Ni2PBr (space group R3m) / SevenNet-l3i5 (machine-learned potential) (remark: doubtful: it relaxed to a cell whose proportions differ from the given one's by over 8%) / energy of formation: -0.12 eV/atom
LaSi2TaO8 (space group I-4m2) / r2SCAN+D3(BJ)-ATM / energy of formation: -3.11 eV/atom